Calculated properties

formula  case  method  remark  intrinsic coercive field for forward switching, from the steepest slope of the energy path [MV/cm]  intrinsic Ec from the steepest slope of the path (backward) [MV/cm]
Hf0.5Zr0.5O2 (polar orthorhombic, Pca2_1) co-doped with Y on 3.12% and Sc on 3.12% of cation sites, with charge-compensating vacancies on 1.56% of the O sublattice  zero stress, single Hf15Zr15YScO63 SQS, homogeneous polarization switching via Pbcm, O ions crossing the cation planes  r²SCAN+rVV10  this method missed its lab check; real films switch at far lower fields  17.0  16.1
wurtzite GaN with Zr on 12.5% of the cation sites and compensating vacancies on 4.17% of the cation sites  stress-free, one quasi-random Ga40Zr6N48 cell, uniform polarization reversal through the layered hexagonal structure  DFT (PBEsol)  the same calculation in r2SCAN+rVV10 missed its lab check; real films switch at far lower fields  26.2  26.1
polar o-phase of ZrO2 (space group Pca2_1) doped with Nb at 12.5% of cation sites and charge-balanced by vacancies on 3.12% of cation sites  zero stress, single Zr27Nb4O64 SQS, homogeneous polarization switching via Pbcm, O ions crossing the cation planes  r²SCAN+rVV10  this method missed its lab check; real films switch at far lower fields  14.6  17.2
polar orthorhombic (Pca21) Hf0.5Zr0.5O2 with Sb on 18.8% of the cation sites and compensating vacancies on 4.69% of the O sites  zero stress, single Hf13Zr13Sb6O61 SQS, homogeneous polarization switching via Pbcm, O ions crossing the cation planes  r²SCAN+rVV10  this method missed its lab check; real films switch at far lower fields  15.4  12.3
polar orthorhombic (Pca21) ZrO2 with Sr on 3.12% of the cation sites and compensating vacancies on 1.56% of the O sites  film orientation (111), biaxial strain 0%, one Zr31SrO63 SQS, switching path: uniform, polar ↔ spacer layer swap  DFT (PBEsol)  the same calculation in r2SCAN+rVV10 missed its lab check; real films switch at far lower fields  8.8  7.3
HfO2 (polar orthorhombic, Pca2_1) co-doped with Al on 6.25% and Ce on 3.12% of cation sites, with charge-compensating vacancies on 1.56% of the O sublattice  no applied stress, Hf29Al2CeO63 quasirandom supercell (one configuration), homogeneous reversal via polar-spacer layer interchange  DFT (PBEsol)  the same calculation in r2SCAN+rVV10 missed its lab check; another path to the same state is lower; real films switch at far lower fields  15.1  10.4
polar orthorhombic (Pca21) Hf0.5Zr0.5O2 with Mg on 3.12% of the cation sites and compensating vacancies on 1.56% of the O sites  uniform cation-plane-crossing switching path through Pbcm (oxygen crosses), (111) film, ε_biax = -2%, one quasirandom Zr16Hf15MgO63 cell  DFT (PBEsol)  the same calculation in r2SCAN+rVV10 missed its lab check; real films switch at far lower fields  15.3  15.6
AlN (wurtzite), Y content 4.17% of cation sites  0 GPa, one Al46Y2N48 quasirandom supercell, spatially uniform +P to −P switching through P6_3/mmc  r²SCAN+rVV10  this method missed its lab check; real films switch at far lower fields  30.4  30.4
Pca2₁ HfO2 with 6.25% Ce on the cation sites  film orientation (001), biaxial strain -3%, one Hf30Ce2O64 SQS, switching path: uniform, polar ↔ spacer layer swap  r²SCAN+rVV10  this method missed its lab check; real films switch at far lower fields  18.5  18.5
AlN (wurtzite), Sc content 27.1% of cation sites  (0001) film, 0% biaxial strain, Al35Sc13N48 SQS cell, homogeneous polarization switching via the h-BN-like structure  DFT-LDA  the same calculation in r2SCAN+rVV10 missed its lab check; real films switch at far lower fields  22.9  22.6
Al0.67Sc0.33N (wurtzite), Y content 8.33% of cation sites  (0001) film, -2% biaxial strain, Al28Sc16Y4N48 SQS cell, homogeneous polarization switching via the h-BN-like structure  DFT-LDA  the same calculation in r2SCAN+rVV10 missed its lab check; real films switch at far lower fields  56.1  52.5
wurtzite GaN with Zn on 33.3% of the cation sites and Nb on 16.7% of the cation sites  stress-free, one quasi-random Ga24Zn16Nb8N48 cell, uniform polarization reversal through the layered hexagonal structure  r²SCAN+rVV10  this method missed its lab check; real films switch at far lower fields  18.0  21.7
polar orthorhombic (Pca21) HfO2 with Sc on 3.12% of the cation sites and Ta on 3.12% of the cation sites  stress-free, one quasi-random Hf30ScTaO64 cell, uniform polarization reversal through the tetragonal structure  r²SCAN+rVV10  this method missed its lab check; real films switch at far lower fields  18.6  19.9
polar orthorhombic (Pca21) Hf0.5Zr0.5O2 with Ca on 3.12% of the cation sites and compensating vacancies on 1.56% of the O sites  uniform cation-plane-crossing switching path through Pbcm (oxygen crosses), (001) film, ε_biax = -2%, one quasirandom Zr16Hf15CaO63 cell  DFT (PBEsol)  the same calculation in r2SCAN+rVV10 missed its lab check; real films switch at far lower fields  19.5  20.3
GaN (wurtzite), Sc content 41.7% of cation sites  (0001) film, +2% biaxial strain, Ga28Sc20N48 SQS cell, homogeneous polarization switching via the h-BN-like structure  DFT-LDA  the same calculation in r2SCAN+rVV10 missed its lab check; real films switch at far lower fields  13.8  13.9
wurtzite-structure GaN containing 8.33 at.% zinc and 8.33 at.% zirconium relative to total cations  0 GPa, one Ga40Zn4Zr4N48 quasirandom supercell, spatially uniform +P to −P switching through P6_3/mmc  DFT (PBEsol)  the same calculation in r2SCAN+rVV10 missed its lab check; real films switch at far lower fields  29.4  29.0
In,Nb-codoped polar orthorhombic HfO2 (Pca2₁) with 12.5% In and 12.5% Nb on the cation sites  zero stress, single Hf24In4Nb4O64 SQS, homogeneous polarization switching via Pbcm, O ions crossing the cation planes  DFT-LDA  the same calculation in r2SCAN+rVV10 missed its lab check; real films switch at far lower fields  18.2  16.7
orthorhombic Pca2_1 ZrO2 doped with Si on 6.25% of the cation sites, with uncompensated vacancies on 3.12% of the O sites  zero stress, single Zr30Si2O62 SQS, homogeneous polarization switching via Pbcm, O ions crossing the cation planes  r2SCAN meta-GGA  the same calculation in r2SCAN+rVV10 missed its lab check; real films switch at far lower fields  18.1  18.4
wurtzite-structure AlN containing 16.7 at.% calcium and 16.7 at.% zirconium relative to total cations  0 GPa, one Al32Ca8Zr8N48 quasirandom supercell, spatially uniform +P to −P switching through P6_3/mmc  DFT (PBEsol)  the same calculation in r2SCAN+rVV10 missed its lab check; real films switch at far lower fields  16.4  15.6
Pca2₁ Hf0.5Zr0.5O2 with 18.8% Ti on the cation sites  zero stress, single Hf13Zr13Ti6O64 SQS, homogeneous polarization switching via Pbcm, O ions crossing the cation planes  DFT-LDA  the same calculation in r2SCAN+rVV10 missed its lab check; real films switch at far lower fields  13.7  13.7
polar orthorhombic (Pca21) ZrO2 with Ce on 6.25% of the cation sites, with the dopants filling adjacent cation planes in turn, normal to the polar phase's c axis  stress-free, Zr30Ce2O64 cell, uniform polarization reversal with oxygen crossing the cation planes, through Pbcm  r²SCAN+rVV10  this method missed its lab check; real films switch at far lower fields  13.0  13.0
polar orthorhombic (Pca21) HfO2 with Ba on 3.12% of the cation sites and compensating vacancies on 1.56% of the O sites  stress-free, one quasi-random Hf31BaO63 cell, uniform polarization reversal through the tetragonal structure  DFT-LDA  the same calculation in r2SCAN+rVV10 missed its lab check; real films switch at far lower fields  15.2  9.0
polar orthorhombic (Pca21) Hf0.5Zr0.5O2 with Y on 3.12% of the cation sites and Ta on 3.12% of the cation sites  stress-free, one quasi-random Hf15Zr15YTaO64 cell, uniform polarization reversal with oxygen crossing the cation planes, through Pbcm  r²SCAN+rVV10  this method missed its lab check; real films switch at far lower fields  15.9  16.1
Hf0.5Zr0.5O2 (polar orthorhombic, Pca2_1) co-doped with Gd on 3.12% and Sc on 3.12% of cation sites, with charge-compensating vacancies on 1.56% of the O sublattice  zero stress, single Hf15Zr15GdScO63 SQS, homogeneous polarization switching via Pbcm, O ions crossing the cation planes  r2SCAN meta-GGA  the same calculation in r2SCAN+rVV10 missed its lab check; real films switch at far lower fields  17.1  17.6
Al,Ta-codoped polar orthorhombic HfO2 (Pca2₁) with 3.12% Al and 3.12% Ta on the cation sites  zero stress, single Hf30AlTaO64 SQS, homogeneous polarization switching via Pbcm, O ions crossing the cation planes  r²SCAN+rVV10  this method missed its lab check; real films switch at far lower fields  15.9  15.7
polar orthorhombic (Pca21) ZrO2 with Sc on 6.25% of the cation sites and compensating vacancies on 1.56% of the O sites  (001) film at 0% biaxial strain, one quasi-random Zr30Sc2O63 cell, uniform polarization reversal with the polar and spacer layers swapping roles  r²SCAN+rVV10  this method missed its lab check; real films switch at far lower fields  8.2  7.0
Pca2₁ ZrO2 with 6.25% Si on the cation sites  film orientation (001), biaxial strain -2%, one Zr30Si2O64 SQS, switching path: uniform, polar ↔ spacer layer swap  r2SCAN meta-GGA  the same calculation in r2SCAN+rVV10 missed its lab check; real films switch at far lower fields  6.9  9.9
AlN (wurtzite), Gd content 8.33% of cation sites  (0001) film, -3% biaxial strain, Al44Gd4N48 SQS cell, homogeneous polarization switching via the h-BN-like structure  DFT-LDA  the same calculation in r2SCAN+rVV10 missed its lab check; real films switch at far lower fields  59.0  60.2
wurtzite GaN with Gd on 8.33% of the cation sites  (0001) film at -2% biaxial strain, one quasi-random Ga44Gd4N48 cell, uniform polarization reversal through the layered hexagonal structure  r²SCAN+rVV10  this method missed its lab check; real films switch at far lower fields  50.7  51.2
In,Nb-codoped polar orthorhombic ZrO2 (Pca2₁) with 3.12% In and 3.12% Nb on the cation sites  zero stress, single Zr30InNbO64 SQS, homogeneous polarization switching via Pbcm, O ions crossing the cation planes  DFT (PBEsol)  the same calculation in r2SCAN+rVV10 missed its lab check; real films switch at far lower fields  14.3  14.3
Ca,Mo-codoped polar orthorhombic HfO2 (Pca2₁) with 6.25% Ca and 6.25% Mo on the cation sites  no applied stress, Hf28Ca2Mo2O64 quasirandom supercell (one configuration), homogeneous reversal via polar-spacer layer interchange  r2SCAN meta-GGA  the same calculation in r2SCAN+rVV10 missed its lab check; another path to the same state is lower; real films switch at far lower fields  15.4  13.1
Pca2₁ HfO2 with 50% Zr on the cation sites  zero stress, one Hf16Zr16O64 SQS supercell, coherent switching path through the t-phase  DFT (PBEsol)  the same calculation in r2SCAN+rVV10 missed its lab check; real films switch at far lower fields  14.3  14.3